First-principles data

* Al4AgCo2Ir (R-3m): BEEF-vdW (remark: doubtful: it includes the strain energy of another functional's geometry) E_f -0.44 eV/atom
* WMoS3Te (Pm): rev-vdW-DF2 E_f -0.77 eV/atom
* RuSnSr2O6 (C2/m): SCAN (remark: doubtful: it includes the strain energy of another functional's geometry) E_f -2.22 eV/atom
* Mg2Sn3Se2Te3 (Immm): HSE06 E_f -0.61 eV/atom
* vacancy-ordered double perovskite SnRb2Br6: LDA E_f -1.55 eV/atom
* Ba6HfO8 (Fm-3m): PBEsol E_f -2.89 eV/atom
* ScSiTe3 (P-31m): PET-OMat-S+D3(BJ) (machine-learned potential) E_f -0.67 eV/atom
* MoZrTi2Se8 (C2/m): r2SCAN (remark: doubtful: it includes the strain energy of another functional's geometry) E_f -1.14 eV/atom
* Sc6AlN7 (C2/m): SevenNet-l3i5+D3(BJ) (machine-learned potential) E_f -1.96 eV/atom
* SnHgCu2S4 (Pmn21): r²SCAN+SOC (remark: doubtful: it includes the strain energy of another functional's geometry) E_f -0.41 eV/atom
* TaNbGe4 (C2/m): HSE06 (remark: doubtful: it includes the strain energy of another functional's geometry) E_f -0.27 eV/atom
* Ru2PdNi3GeSi2 (Amm2): OFR2 E_f -0.42 eV/atom